Simulation summary

Task: estimate the HSE result for Zr on La's site next to a vacancy of O in hexagonal La2O3 (P-3m1) (charge -2, spin 3/2, on the O site with 4 La at a mean 2.39 Å, about C3v symmetry, nucleus: La with 6 O at 2.39 to 2.99 Å, with the most spin, mean of 3 alike) (remark: hardly checked against measurements for such a metal; the orbital term is left out, and may be large; the isotropic part lacks core polarization).
Answer: principal ¹³⁹La hyperfine value (smallest in size) 56.6 MHz, principal ¹³⁹La hyperfine value (middle in size) 62.3 MHz and principal ¹³⁹La hyperfine value (largest in size) 76.6 MHz